Computed values

At the r²SCAN+rVV10 level, KEuS2 (R-3m, #166) shows a spontaneous magnetization of 0.65 T and a spin polarisation P(EF) of 100 %. At the r2SCAN level, La4Ag2S (C2/m, #12) shows a spontaneous magnetization of 0.019 T and a spin polarisation P(EF) of -14 %. According to r²SCAN+U, RbPu2Cl5 (I4/mcm, #140) has a spontaneous magnetization of 0.62 T. According to r²SCAN+U, MnTi2(PO4)3 (R-3c) has a spontaneous magnetization of 0.21 T. At the r²SCAN+rVV10 level, K2AcUSe4 (P2/m, #10) shows a spontaneous magnetization of 0.14 T. According to r2SCAN, Sr4Al3Si (Pmm2) has a spontaneous magnetization of 0.021 T and a spin polarisation P(EF) of -6 %. According to r²SCAN+U, LiMoF6 (C2/m, #12) has a spontaneous magnetization of 0.11 T. According to r²SCAN+rVV10, Tl2PuTeSe4 (P2/m, #10) has a spontaneous magnetization of 0.20 T and a spin polarisation P(EF) of 48 %.